When a Si dopant on a Hf site in HfZrO4 (HZO) [No. 7] (net spin 1 μB at charge +1 and 0 μB at charge 0) is calculated with HSE06 hybrid DFT (remark: it has rearranged away from the named sites; the host also self-traps holes; from an extrapolated curve; such barriers missed their lab check, and real ones can be far lower), the classical capture barrier from the configuration-coordinate curves (hole capture at charge 0) is 0.02 eV and the Marcus capture barrier (hole capture at charge 0) is 0.03 eV.
We ran RPBE//rev-vdW-DF2 on the reaction Ta(HN(CH3)2)(N(CH3)2)3N* → Ta(N(CH3)2)3N* + HN(CH3)2* on N-terminated ε-TaN(10-11) (remark: the top lies below the separated reactants or products) and found that its activation barrier from the adsorbed reactant is -0.03 eV.
We ran HSE06 hybrid DFT on amorphous indium zinc oxide (In:Zn = 1:5 in atomic ratio) with interstitial oxygen (at a site where it rests at charge 0 as a peroxide ion, with O bonded to In at 2.16 Å, In at 2.21 Å, and O bonded to Zn at 1.97 Å, Zn at 2.00 Å) (remark: a learned potential made the glass; not checked against measurements, and a related check on crystals missed; the RPA puts such levels lower in energy; one site in one model; includes a lasting rearrangement of the glass) and found that its transition level below conduction band (0/-2) is 0.90 eV.
We ran r²SCAN with HSE06 band edges + a polaron self-interaction correction on a Nb dopant on a Ba site in tetragonal perovskite barium titanate (in the growth that favours it most, with chemical potentials relative to the elements of -0.14 eV for Nb and -2.29 eV for Ba) (remark: the perfect host is probably unstable at 0 K; not checked against measurements) and found that its formation energy with Fermi level at valence band top (charge +2) is -4.15 eV.
When non-polar orthorhombic (Pbcn) Hf0.5Zr0.5O2 with La on 3.12% of the cation sites and H on 1.56% of the anion sites (stress-free, one quasi-random Zr16Hf15LaO63H cell) is calculated with HSE06 on r²SCAN+rVV10 geometries (remark: not checked against measurements), the highest filled level relative to the polar Pca21 phase's (aligned at the anions) is -0.26 eV and the lowest empty level relative to the polar Pca21 phase's (aligned at the anions) is 0.15 eV.
When an O atom (neighbours Ga at 1.84 Å (which has 4 O), In at 2.09 Å (5 O), In at 2.30 Å (6 O)) in amorphous In-Ga mixed oxide with a molar In-to-Ga ratio of 3:1 (defect-free, quenched sample 8, 1 eV broadening, energy scale calibrated to ZnO's measured peak) is calculated with r²SCAN with half a core hole (remark: such values missed their lab check; a learned potential made the glass), the onset of the O K-edge absorption (where the cross-section reaches 0.25 Mb) is 531.40 eV, the centroid of the O K-edge absorption (over 528 to 548 eV) is 538.72 eV, the peak energy of the O K-edge absorption (1st of 5 peaks) is 533.1 eV, the peak energy of the O K-edge absorption (2nd of 5 peaks) is 534.6 eV, the peak energy of the O K-edge absorption (3rd of 5 peaks) is 537.0 eV and the peak energy of the O K-edge absorption (4th of 5 peaks) is 539.6 eV.
When the gas-phase WH(O)2Cl···AlH3 adduct formed prior to ligand exchange to WH2(O)2 and AlH2Cl (singlet) is calculated with ωB97X-D3(BJ), the Al-Cl distance (bond that the reaction forms) is 3.95 Å and the Al-Cl Mayer bond order (bond that the reaction forms) is 0.00.
We ran ωB97M-V//r²SCAN+rVV10 on the ligand transfer F* + SiCl2(CH3)2 → Cl* + SiFCl(CH3)2, which hands Cl to a top Pb atom (originally bonded to 7 F) on β-PbF2(111) (1.35 nm² cell) (remark: not checked against measurements) and found that its energy of the most strongly bound state found (relative to the separated reactants) is -1.58 eV.
We ran HSE06 ΔSCF on r²SCAN+rVV10 geometries on an I atom (bonded to Hf, and to Ge of the surface; I-Hf 2.75 Å, I-surface Ge 2.90 Å) of intact adsorbed HfI4 on clean Ge(100)-p(2×2) surface with asymmetric dimers (coverage 0.78 per nm²) (remark: its lab check passed, but had no case like this) and found that its core-level I 3d5/2 binding energy (from the vacuum level of the adsorbate-free surface, calibrated to one measured line) is 625.34 eV.
When a Bi dopant on a B site in HfB2 (hafnium diboride) [No. 191] (rich limits set by the pure elements or spontaneous vacancies, ignoring other compounds) is calculated with r2SCAN meta-GGA (remark: not checked against measurements; may not be converged with the cell's size), the solution energy (Hf-rich, Bi from bulk Bi) is 10.16 eV and the solution energy (B-rich, Bi from bulk Bi) is 11.77 eV.
We ran DD-PBE0 on HSE06 geometries on a Ta dopant on a Si site in zinc blende SiGe (an ordered alloy, charge -1, spin 1, about Td symmetry, nucleus: Si with 4 Ge at 2.39 to 2.40 Å, 7.87 Å from the atom with the most spin, mean of 12 alike) and found that its net spin on the atom (in its Voronoi cell) is 0.002 electrons.
When interstitial hydrogen near the interface of amorphous SiO2 on (-201) β-Ga2O3 (5.2 Å into the β-Ga2O3 from interface 1, bonded to 1 O at charge +1, bonded to 1 Ga at charge -1) is calculated with HSE06 hybrid DFT (remark: one site in one model; one charge is only metastable; the H stays a proton, with its electrons on the stack's own atoms; its depth differs with its charge; this method missed its lab check; includes rebonding), the vertical level above valence band of β-Ga2O3 (charge 0 to +1) is 3.10 eV, the relaxation energy after the vertical transition (charge 0 to +1) is 1.86 eV and the mass-weighted displacement ΔQ between the charge states (+1/0) is 7.3 amu^½ Å.